First-principles data

When LaNiPdAl [No. 164] is calculated with DFT-r2SCAN, the Drude plasma frequency is 4.34 eV, the square root of the mean-square Fermi velocity is 5.11 ×10⁵ m/s, the bulk resistivity × electron mean free path is 14.0 ×10⁻¹⁶ Ω m², the lowest free-carrier plasma energy is 3.28 eV, the largest principal value of ωp is 4.79 eV and the resistivity–mean free path product along the best axis is 11.9 ×10⁻¹⁶ Ω m².
When NbNiRhPt [I-4m2] is calculated with DFT-r2SCAN, the Drude plasma frequency is 4.55 eV, the square root of the mean-square Fermi velocity is 3.65 ×10⁵ m/s, the bulk resistivity × electron mean free path is 10.7 ×10⁻¹⁶ Ω m², the lowest free-carrier plasma energy is 4.42 eV, the largest principal value of ωp is 4.80 eV and the resistivity–mean free path product along the best axis is 8.88 ×10⁻¹⁶ Ω m².